Computed values

PBEsol ΔSCF on r²SCAN+rVV10 geometries predicts that a surface In atom (bonded to 5 O, and to O of the adsorbate; 1.1 Å below the adsorbate-free surface's top heavy atom) beside intact adsorbed MoO2Cl2 on pristine bixbyite-type In2O3(111) (surface concentration Γ = 0.56 nm⁻²) (remark: its lab check passed, but had no case like this; its calibration, in a metal, may not carry over; at best metastable, as a reacted form is lower) has a binding energy Eb of the indium 3d5/2 level with respect to the vacuum level of the surface without adsorbates (calibrated to one measured line) of 449.78 eV. r²SCAN ΔSCF on r²SCAN+rVV10 geometries gives a surface In atom (bonded to 2 P, and to N of the adsorbate; 0.7 Å below the adsorbate-free surface's top heavy atom) beside reacted NF3 (split into N (on In and P), 2 × F (on P) and F (on In)) on bare, unpassivated (110) InP (surface concentration Γ = 0.68 nm⁻²) (remark: its lab check passed, but had no case like this; its calibration, in a metal, may not carry over; other products may be lower) a binding energy Eb of the indium 3d5/2 level with respect to the vacuum level of the surface without adsorbates (calibrated to one measured line) of 449.99 eV.